DFT (PBEsol) gives the (001) surface of Ti2AlO5 in Cmcm (14.5 Å film) a surface formation energy of 1.56 J m⁻².
MACE-MPA-0 (machine-learned potential) gives a (110)-oriented surface of Ta-Pd-Cu compound TaPd2Cu in P4/mmm (8.0 Å film) a surface formation energy of 1.76 J m⁻².
SevenNet-l3i5 (machine-learned potential) predicts that a (010)-oriented surface of ordered TiW0.5Mo0.5C2 in C2/m (6.1 Å film) has a surface formation energy of 2.66 J m⁻².
r2SCAN meta-GGA gives a (11-20)-oriented surface of Co-Ag-Cu compound CoAgCu2 in R3m (3.9 Å film) a surface formation energy of 1.52 J m⁻².